Calculated properties

Ca₃La₆BiP₂S₆ in R3̄ was studied in r2SCAN meta-GGA, where its calculated density equals 4.92 g/cm^3, its energy relative to competing phases equals 70 meV per atom, its cohesive energy per atom equals 5.28 eV/atom and its Fermi-level density of states equals 0.29 per eV per atom.

Within r2SCAN+U, LiNbO3-type NiTiO₃ is found to have a min ω_opt(Γ) of 197 cm⁻¹.

Within r2SCAN meta-GGA, Lu₂IBr₅ in Fdd2 is found to have a calculated density of 5.03 g/cm^3, an energy relative to competing phases of 3 meV per atom and a cohesive energy per atom of 4.07 eV/atom.

Within r2SCAN meta-GGA, Li₃MgHf₁₂N₁₆ in Im3̄m (elements: Hf and Li) is found to have a ΔE for the lowest-energy Hf↔Li site swap of -0.04 eV.

Within G0W0 with the Bethe-Salpeter equation (from r2SCAN), Cs₃Rb₅(SH)₄I₄ in R3m is found to have a calculated optical band gap (G0W0-BSE) of 4.89 eV, a lowest direct excitonic transition energy from G₀W₀ and the Bethe–Salpeter equation of 4.89 eV and a calculated excitonic binding energy entering the optical bandgap of 1.17 eV.

Within r2SCAN+rVV10, TeSe in P1 is found to have an incompressibility of 23 GPa.

Within r2SCAN meta-GGA, Bi2Nb9O7 in I4mm (remark: the magnetic order is undecided) is found to have a highest magnetic moment on any atom of 0.19 μB, a μ_0M of 0.02 T, a magnitude of the spin polarisation of the Fermi-level density of states of 3 % and an energy of the lowest non-ferromagnetic order relative to the ferromagnetic state of 1.3 meV per magnetic atom.

Ba₃(PO₄)₂ in R3̄m was studied in r2SCAN meta-GGA, where its calculated electronic band gap equals 5.93 eV.

YMgIn₃SnN₆ in P2₁ was studied in r2SCAN meta-GGA, where its E_f equals -0.49 eV/atom.

K₇Mg₆CdH₈F₁₃ in P4̄m2 (carriers: holes) was studied in HSE06 with spin-orbit coupling where it matters, averaged at 300 K, over all directions, where its direction-averaged hole mass from HSE06 equals 0.35 mₑ.

Within r2SCAN meta-GGA, SrAu₂Al in Pnma is found to have a total magnetic moment per atom of 0.00 μB/atom.

Within r2SCAN+rVV10, a (101̄7)-oriented Sn₂AsTe surface in R3̄m is found to have a surface energy σ of 0.44 J/m2.

Within DD-RSH-CAM with spin-orbit coupling, MoSiSe₂S₂ in P3m1 is found to have a calculated electronic band gap of 0.63 eV.

NbV3O8 in Cm was studied in r2SCAN+U (remark: without scattering by spins), where its lattice thermal conductivity along the a axis at 300 K from the Boltzmann transport equation with r2SCAN+U equals 5.28 W/(m K), its b-axis lattice thermal conductivity κ_l at T = 300 K from Boltzmann transport theory at the r²SCAN+U level equals 8.60 W/(m K), its c-axis lattice thermal conductivity at 300 K from the Boltzmann transport equation with r2SCAN+U equals 5.46 W/(m K), its largest principal value of the r2SCAN+U BTE lattice thermal conductivity tensor at 300 K equals 8.60 W/(m K) and its orientation-averaged κ_ph at 300 K with all elements monoisotopic (Boltzmann transport, r2SCAN with a Hubbard U correction) equals 6.48 W/(m K).

K₆MgCl₈ in I4/mmm was studied in r2SCAN meta-GGA, where its E_f equals -2.20 eV/atom.

Within r2SCAN+rVV10, the (010) surface of YGe2Si in Cmcm is found to have a surface energy σ of 0.83 J/m2.

AgHg3 in Pm-3m was studied in r2SCAN meta-GGA, where its calculated density equals 13.46 g/cm^3, its energy relative to competing phases equals 101 meV per atom, its cohesive energy per atom equals 0.96 eV/atom and its Fermi-level density of states equals 0.34 per eV per atom.

BaCu₃S₃ in Pm3̄n was studied in r2SCAN meta-GGA, where its volume equals 19.3 Å³/atom.

Within r2SCAN+rVV10, NbRhGe in F4̄3m is found to have a calculated density of 8.58 g/cm^3, an energy relative to competing phases of 34 meV per atom and a cohesive energy per atom of 6.21 eV/atom.

Within r2SCAN meta-GGA, Be3N in P6322 is found to have a volume of 7.7 Å³/atom.

Within optB86b-vdW, AlS in R3̄m is found to have a calculated density of 2.24 g/cm^3 and an energy relative to competing phases of 36 meV per atom.

LaInN₂ in I4̄2d was studied in r2SCAN meta-GGA, where its total magnetic moment per atom equals 0.00 μB/atom.

Hg3V2O6 in P-1 was studied in r2SCAN meta-GGA, where its rigidity modulus equals 22 GPa and its E equals 58 GPa.

Within r2SCAN meta-GGA, ScTi2O4N in Cmcm is found to have a rigidity modulus of 82.2 GPa and an E of 216 GPa.

Within r2SCAN meta-GGA, YZr₃B₈ in P6/mmm is found to have a total magnetic moment per atom of 0.00 μB/atom.

Within Boltzmann equation in PET-MAD, on a structure that the potential relaxed and DFT didn't, Al₂O₃ in C2/m (temperature: 300) is found to have a mean lattice thermal conductivity κ_L at 300 K (BTE, machine learning potential) of 36.18 W/(m K), a lattice thermal conductivity (LTC) along the highest-LTC direction, MLFF-based BTE, 300 K of 45.55 W/(m K), a lattice thermal conductivity along the least conductive direction at 300 K (BTE, machine-learned potential) of 25.64 W/(m K), a max/min LTC anisotropy at 300 K (MLIP-BTE) of 1.78, an isotopically pure mean κ_L at 300 K (MLIP, BTE) of 36.24 W/(m K) and a mean relative phonon linewidth at 300 K (BTE, machine-learning potential) of 0.73 %. When Al2O3 (phase not stated) is measured, the thermal conductivity is 0.3 W/(cm K) (300 K).

Within HSE06 hybrid DFT, Rb₃LiCl₄ in R3̄c is found to have a calculated electronic band gap of 6.15 eV.

Within r2SCAN's bands fitted to HSE06's (with spin-orbit coupling), BiSbTe3 in R3m (temperature: 600, bands: hse06, carriers: holes, doping: 19) is found to have a bandgap of the input band structure (HSE06 with SOC) of 0.06 eV.

Within HSE06 hybrid DFT, Na3Te2I in P63/mmc is found to have a calculated electronic band gap of 1.49 eV.

Within r2SCAN meta-GGA, a (100)-oriented Cd₃Sb₂O₈ surface in C2/c is found to have a surface energy σ of 0.51 J/m2.

a (110)-oriented Na₃Li₃Sb₂F₁₂ surface in Ia3̄d was studied in r2SCAN+rVV10, where its surface energy σ equals 0.22 J/m2.

Tl₂GaGe₂Si₂BO₁₂ in I4₁ was studied in r2SCAN meta-GGA, where its phonon thermal conductivity κ_ph in the direction where it is highest, from the Boltzmann equation with r2SCAN at 300 K equals 0.88 W/(m K).